Computed values

We ran SevenNet-l3i5 (machine-learned potential) on K2TaNbO6 [P4/mmm] and found that its atomic volume is 13.2 Å³ per atom.
When NiHgAl4 [No. 166] (biaxial ε∥ = -2%, (0001) plane) is calculated with MACE-MPA-0 (machine-learned potential), the atomic volume is 17.3 Å³ per atom.
When In2GaAl3P6 [No. 115] (biaxial ε∥ = -3%, (110) plane) is calculated with PET-OMat-S (machine-learned potential), the atomic volume is 21.8 Å³ per atom.
When Tm2MnB2 [Pnma] is calculated with DFT (PBE), the atomic volume is 16.7 Å³ per atom.